First-principles data

According to hybrid DFT (HSE06), the Zr_Si–Zr_Si center in α-quartz silica (P3_221) (charge +1, spin 1/2, about C1 symmetry, nucleus: O with 1 Si at 1.62 Å and 1 Zr at 1.90 Å, 2.51 Å from the atom with the most spin) has an oxygen-17 hyperfine interaction tensor eigenvalue closest to zero of 0.97 MHz, an oxygen-17 hyperfine interaction tensor eigenvalue with the middle absolute value of 1.38 MHz, a ¹⁷O principal hyperfine coupling constant (largest in magnitude) of -22.5 MHz and a core-polarization contribution to the ¹⁷O isotropic hyperfine coupling constant of 6.34 MHz.

According to DFT (r2SCAN), an O atom (bonded to 2 In and 1 Ga; 2.89 Å from the defect) at an O vacancy with one H 2.1 Å away (charge -1; as H on metal; the missing O was bonded to 3 Ga; the metals nearest to the vacant site are Ga at 1.7 Å, In at 1.7 Å, Ga at 2.7 Å, Ga at 3.3 Å and Ga at 3.4 Å) in a-InGaO (In:Ga = 1:1) (remark: such values missed their lab check; a learned potential made the glass; metals trap two of the electrons, and in HSE06 such forms are almost never as stable as charge +1; includes a lasting rearrangement of the glass) has a nuclear quadrupole coupling constant C_Q of ¹⁷O of 5.50 MHz and an electric-field-gradient (EFG) asymmetry η of 0.17.